Simulation summary

Formula; Space group; System; Functional; Result
HfNbTi2O8; C222; neutral O vacancy (next to 1 Hf and 2 Ti), 36-atom cell, from the pure elements; r²SCAN; defect formation enthalpy ΔH_f 6.07 eV
Cr3Si; Pm-3n; Co substituting for Cr, 1 in 24; revTPSS; density of states N(E) averaged over approximately E_F ± 0.4 eV 0.766 states/eV per atom
MgS; Pmmn; neutral magnesium-site vacancy (site 2 of 2), supercell of 72 atoms, under sulfur-rich conditions; r²SCAN; defect formation enthalpy ΔH_f 3.20 eV
RaO; -; thin film exposing the (11-20) face, ~12 Å thick; PBEsol; ionization energy 2.13 eV
Hf3SnS8; R-3m; -; PET-MAD-S 1.6 (machine-learned potential); ΔE_mix vs. Fd-3m SnS2 and Fd-3m HfS2 23.99 meV/atom
Ag4Zr; -; thin film exposing the (001) face, ~14 Å thick ({110} of the parent cubic lattice); PBEsol; density of states N(E) averaged over approximately E_F ± 0.2 eV 0.467 states/eV per atom
Hg3Zn2Te5; C2; (100) surface, 20.0 Å film; r²SCAN; electron affinity χ 4.50 eV
CsKZnSn; P21/m; Ge substituting for Sn, 1 in 8; PBEsol; substitution energy E_sub 0.23 eV